First-principles data

Crystal & System & Theory & Remark & Result \\
\hline
F on O's site in a stack of amorphous Al2O3 between Ru(0001) electrodes & within the amorphous Al2O3 layer, d = 4.3 Å from the electrode's outermost plane, interface 1, 3 Al neighbours, 10.5×10¹³ cm^-2 & LAK & one site in one model; another charge is nearly as low & number of electrons donated to the metal gate by the defect, Bader partitioning 0.52; Q_Bader(F) -0.93 e \\
amorphous InGaZnO4 (cooled at 3 K/ps) & Ga atom (with a share of the trapped electrons; neighbours O at 1.86, 1.87 and 1.91 Å; nearest metal In at 2.64 Å; 2.58 Å from the defect) at an O vacancy holding one H (charge -1; as H on metal; the missing O was bonded to 1 In, 1 Ga and 1 Zn; nearest metals Zn at 1.7 Å, In at 2.0 Å, Ga at 2.6 Å, Ga at 3.4 Å and Ga at 3.6 Å) & r2SCAN meta-GGA & not checked against measurements; a learned potential made the glass; metals trap two of the electrons, and in HSE06 such forms are almost never as stable as charge +1; without the cell's charged background, about 0.2 eV higher per unit of positive charge; with the core hole its sign may differ & initial-state Ga 1s core-level shift (CLS) from the mean Ga binding energy in the defect-free film 0.17 eV; defect-induced initial-state shift in the Ga 1s binding energy of the same atom 0.07 eV \\